First-principles data

SOGGA predicts that TaW2Mo in Fm-3m (remark: doubtful: it includes the strain energy of another functional's geometry) has a formation energy of -0.07 eV per atom.
r2SCAN+SOC gives Hf3Nb2Mo3C4 in No. 156 a formation energy of -0.26 eV per atom.
PBEsol gives Sr2Ag3Au3Ga8 in No. 71 a formation energy of -0.33 eV per atom.
MACE-MPA-0 (machine-learned potential) predicts that BeHgS2 in R3m has a formation energy of -0.44 eV per atom.
OFR2 predicts that TiAg4Al in No. 65 (remark: doubtful: it includes the strain energy of another functional's geometry) has a formation energy of -0.04 eV per atom.
HSE06 gives Co4Cu in No. 187 (remark: doubtful: the run may have ended in a false, metastable or unconverged electronic or spin state) a formation energy of 0.01 eV per atom.
PBEsol predicts that Co2Pt3NiCuAu in P-1 has a formation energy of -0.01 eV per atom.
optB88-vdW predicts that LaY5Al4 in No. 123 (remark: doubtful: it includes the strain energy of another functional's geometry) has a formation energy of -0.38 eV per atom.
PBEsol gives Sr3Au6Zn3AlGa2 in No. 22 a formation energy of -0.55 eV per atom.
PET-OMAD-S (machine-learned potential) predicts that RhPdGa in No. 107 has a formation energy of -0.47 eV per atom.
PET-OMat-S (machine-learned potential) gives tin monosulfide in No. 36 (remark: doubtful: it includes the strain energy of another functional's geometry) a formation energy of -0.45 eV per atom. Experimentally, SnS (Pnma) has a formation enthalpy of -100 kJ/mol, or -0.518 eV/atom (298 K).
PBEsol gives ordered Sc2Si0.5Ge1.5O7 in No. 1 a formation energy of -2.79 eV per atom.
MACE-MPA-0 (machine-learned potential) gives Na3LiPtO4 in Cm a formation energy of -1.35 eV per atom.
HSE06 predicts that Au3TaSeS3 in No. 160 has a formation energy of -0.43 eV per atom.
PBEsol predicts that NbRhNi in No. 38 has a formation energy of -0.36 eV per atom.
r²SCAN gives V2RhPd2 in No. 139 a formation energy of -0.34 eV per atom.
MACE-MPA-0 (machine-learned potential) gives V3Cr5 in Im-3m a formation energy of -0.05 eV per atom.
r²SCAN gives ZrHf2Se3S3 in Cm (remark: doubtful: it includes the strain energy of another functional's geometry) a formation energy of -1.70 eV per atom.
HSE06 predicts that Sr2PdCuAs4 in No. 38 (remark: doubtful: it includes the strain energy of another functional's geometry) has a formation energy of -0.78 eV per atom.
MS0 gives Pd6Ge2Sb in No. 189 (remark: doubtful: it includes the strain energy of another functional's geometry) a formation energy of -0.56 eV per atom.
GAM gives CaCuAl in No. 62 (remark: doubtful: it includes the strain energy of another functional's geometry) a formation energy of 0.10 eV per atom.
PET-MAD-S 1.6 (machine-learned potential) predicts that MoIr5 in C2/m has a formation energy of -0.17 eV per atom.
WC predicts that Ga2Al2PAs3 in Pmm2 has a formation energy of -0.40 eV per atom.
PBEsol predicts that Al4TeS3 in Pm-3m has a formation energy of -0.39 eV per atom.